We ran PET-OMat-S (machine-learned potential) on AgCuNiSn (Pmm2) and found that its cell volume per atom is 15.5 A^3/atom.
When SnWTe4 (P2/m) (4 GPa) is calculated with vdW-DF-C09, the cell volume per atom is 26.8 A^3/atom.